First-principles data

At the r2SCAN level, HfZr2Ni3PdAs4 (space group Pm) shows an average partial charge on hafnium by Bader partitioning of 1.70 e, an average partial charge on zirconium by Bader partitioning of 1.60 e, an average partial charge on nickel by Bader partitioning of -0.17 e, an average partial charge on palladium by Bader partitioning of -0.62 e and an average partial charge on arsenic by Bader partitioning of -0.95 e.